Q: What does RPBE//r2SCAN+rVV10 give for the reaction O-SbCl2* + H → O-SbCl* + HCl (ligand's removal by a hydrogen atom; following O-H* + SbCl3 → O-SbCl2* + HCl; the grafted Sb is bonded to one O of the surface) on α-cristobalite SiO₂(101) with 4.9 Q3 silanols (single Si-OH) per nm² (periodic surface cell, 1.63 nm²) (remark: not checked against measurements)?
A: The ΔE_ads before reaction (negative if bound) is 0.08 eV, the reaction energy ΔE, separated reactants → separated products is -0.90 eV, the reaction energy ΔE, separated reactants → separated products, at the most favorable site found is -1.04 eV, the reaction energy ΔE, separated reactants → adsorbed products (before desorption) is -0.99 eV and the energy required to desorb the gaseous product is 0.08 eV.